HSE06 hybrid DFT predicts that P in an interstitial position in Ge (minimum-energy geometry along the jump path) (remark: a rival form or path lies close; the same calculation in r2SCAN missed its lab check) has a relaxation volume for q = +1, E_F at the VBM of 25.7 Å³ and a charge-state +1 relaxation volume, Fermi level pinned to the conduction band edge of 33.8 Å³. LAK on r2SCAN geometries gives an In atom (bonded to 5 O; to 6 O without the defect; 2.27 Å from the defect) at an O vacancy (charge +2; the missing O was bonded to 2 In and 2 Zn; nearest metals Zn at 1.9 Å, In at 2.2 Å, In at 2.3 Å, Zn at 2.5 Å and In at 3.6 Å) in amorphous multicomponent oxide with In, Ga and Zn cations in a mole ratio of 3:1:2 (remark: such values missed their lab check, which had only other elements; a learned potential made the glass) a C_Q (e²qQ/h) of ¹¹⁵In of 163 MHz. B2GP-PLYP-D3(BJ)//ωB97X-D3(BJ) predicts that the vapor-phase elimination of atomic Cl from CrOCl₃ to give CrOCl₂ (remark: not checked against measurements; spin-contaminated) has a bond dissociation energy (BDE) at 0 K of 1.88 eV. r2SCAN meta-GGA gives an O atom (bonded to 1 Ga and 3 Zn; 2.40 Å from the defect) at an O vacancy (charge +2; the missing O was bonded to 2 Ga and 2 Zn; nearest metals Zn at 1.6 Å, Zn at 2.1 Å, Ga at 2.4 Å, Ga at 2.9 Å and Zn at 3.1 Å) in amorphous oxide of Ga and Zn in the atomic ratio 1:2 (remark: such values missed their lab check; a learned potential made the glass; includes a lasting rearrangement of the glass) a C_Q (e²qQ/h) of ¹⁷O of -1.46 MHz and a quadrupolar asymmetry of 0.80. transition-state theory on optB88-vdW//r2SCAN+rVV10 gives the reaction O-H* + Hf(OtBu)4 → O-Hf(OtBu)3* + tBuOH (Hf(OtBu)4 = tetrakis(tert-butoxo)hafnium) at a full inhibitor layer of (dimethylamino)trimethylsilane (bound by SiMe3(NMe2) + H* → SiC3H9* + C2H7N; 2.5 per nm²), less one molecule per cell, on amorphous HfO₂ with 6.7 OH/nm² (in-plane cell area 1.19 nm², pressure of the gas 10 Pa) (remark: not checked against measurements; one patch of a glass that a learned potential made; with estimated vibrations) a log10 of the reverse rate constant in s⁻¹ at 250 °C of 11.8 and a log10 of the reactive uptake coefficient at 250 °C of -9.8. r2SCAN-D4//ωB97X-D3(BJ) predicts that the dissociative attachment process e + CF₂ClCF₂Cl → Cl⁻ + CF₂ClCF₂ in the gas phase (parent molecule: 1,2-dichlorotetrafluoroethane) (remark: not checked against measurements) has a thermochemical onset at 0 K of -0.14 eV. transition-state theory on r2SCAN+rVV10 predicts that the reaction SiH2CH3* + H* → SiH2* + CH4(g) (elimination from an adsorbed fragment; the group's CH3 leaves with the other site's H) at the two atoms of one dimer (Si-SiH2CH3 and Si-H) on H/Si(001)-(2×1), H-covered everywhere but the reaction site (2.36 nm² supercell) (remark: not checked against measurements; may be too high, as the path was followed without spin) has a log k (base 10, s⁻¹), 400 °C of -8.4, a log k (base 10, s⁻¹), 600 °C of -3.5, a log k (base 10, s⁻¹), 800 °C of -0.5 and a log k (base 10, s⁻¹), 1000 °C of 1.7. r2SCAN+rVV10 gives the reaction Zn(C2H5)2(g) + H* → ZnC2H5* + C2H6(g) (exchange with a surface group; the molecule's C atom bonds to the surface group's H atom, and the rest of the molecule stays on the surface) at a surface P atom on H-capped InP(001)-2×2 (1.39 nm² periodic cell with one H atom on every dimer) a zero-point energy correction to the activation energy from the adsorbed state of -0.07 eV, a zero-point energy correction to the transition-state energy relative to the separated reactants of -0.06 eV, a ΔE_ZPE of adsorption, prior to reaction of 0.01 eV and a ΔZPE of reaction (separated reactants → separated products) of 0.09 eV.